LiI (Fm-3m), -2% biaxial strain in the (001) plane by GW (G₀W₀@PBE) → theoretical band gap E_g 5.9 eV; vs observed: unstrained LiI (NaCl structure, Fm-3m): band gap 6.1 eV
InGaO₃ II by DFT-r2SCAN → G_H 82.96 GPa, modulus of elasticity (Hill average) 218.3 GPa, Hill-averaged Poisson ratio 0.316, aggregate compressional wave velocity V_P 6.777 km/s, transverse elastic wave velocity in the polycrystal 3.516 km/s, Debye characteristic temperature from elastic data 518.9 K
SnGe (P6₃/mmc), under 4.5 GPa by DFT-PBE → unit cell dimension a 3.845 Å, cell parameter along the c axis 7.191 Å, mass per unit volume 6.901 g cm⁻³, mean NN distance 2.857 Å
MnCoNi₂ (Pmmm) by PET-OMat-S (machine-learned potential) → B_0 157 GPa
InAlN₂ (P3m1), +1% uniaxial strain parallel to [0001] by DFT-PBEsol → atomic volume 13 A^3/atom
half-Heusler MgAuSn (F-43m) by DFT-PBE → mean density of states in a window of roughly ±0.2 eV centred on E_F 0.349 states/eV per atom, ⟨v_F⟩ 9.867 10⁵ m/s, G_H 26.84 GPa, modulus of elasticity (Hill average) 71.08 GPa, elastic stiffness c11 96.35 GPa, elastic stiffness c12 52.88 GPa
TaCr₅N₆ (P6̄m2), +1.5% biaxial strain parallel to (0001) by DFT-PBE → unit cell dimension a 2.787 Å, cell parameter along the c axis 15.76 Å, mass per unit volume 8.224 g cm⁻³, mean NN distance 2.065 Å, minimum first-shell distance around Ta 2.187 Å, longest center-to-vertex distance in the Ta coordination polyhedron 2.187 Å
AsB₃O₆ (C2) by GLLB-SC → theoretical direct gap E_g,dir 7.580 eV
Mn2V2CP2 (P-62m) by DFT-PBE → formation energy per atom -0.6 eV per atom
TiTaO4 (Cmmm), at 15 GPa by DFT-PBE → theoretical band gap E_g 0.0 eV
Cd₂ZnS₂Se (I4̄m2), -0.5% biaxial strain parallel to (001) by DFT-PBEsol → wavenumber of the lowest-lying optical phonon at the Brillouin zone centre (negative if imaginary) 40.13 cm⁻¹
PbBrI (P3m1) by rev-vdW-DF2 → wavenumber of the lowest-lying optical phonon at the Brillouin zone centre (negative if imaginary) 62.03 cm⁻¹